[HSE06 hybrid DFT] O-vacancy defect near the SiO2/Si(001) interface, structure 3, 4.2 Å from interface 1 in a-SiO2, coordinated by 2 Si (remark: one site in one model; shallow levels aren't counted): stable charge across the gap of Si = 0.00 e
[HSE06 hybrid DFT] regular Si-Si bond with added H and OH near the interface of Si4O5N2 on Si(001), a-Si4O5N2 side of interface 2, d = 0.1 Å (remark: one site in one model; shallow levels aren't counted; a lower structure may be missing; its depth differs with its charge): stable charge across the gap of Si = 0.00 e
[TASK] regular Si atom (as a self-trapping site) near the interface of HfO2/nitrided SiO2 on Si(001), amorphous SiO2 at its second interface with HfO2 (interface 3), 2.9 Å into the SiO2, O coordination 4 (remark: one site in one model; shallow levels aren't counted): stable charge across the gap of Si = 0.00 e